At the r2SCAN on HSE06 geometries level, the vacancy-Sr pair (V_O–Sr_Zr) in m-zirconium oxide (charge -1, spin 1/2, on the O site with 3 Zr at a mean 2.09 Å, about C1 symmetry, nucleus: Zr with 6 O at 2.00 to 2.28 Å, 3.59 Å from the atom with the most spin) (remark: hardly checked against measurements for such a metal; the orbital term is left out, and may be large; the isotropic part lacks core polarization; in a test radical the isotropic part was over 25% off the all-electron value) shows a b(⁹¹Zr) (axial hf coupling, A∥ = a + 2b) of -13.0 MHz.